At the rev-vdW-DF2 level, solid Ti2(C6H15NSi)2(NMe2)4 (C6H15NSi has SMILES CC(C)(C)[Si](C)(C)[N-2]) (molecular solid crystallizing in P21/c, primitive cell containing 2 formula units) shows a mean Ti–N bond distance of 1.926 Å, a mean bridged Ti-Ti distance of 2.809 Å, a minimum intermolecular H–H distance of 2.21 Å, an intermolecular d_min(C···H) of 2.82 Å and a minimum intermolecular C–C distance of 3.58 Å.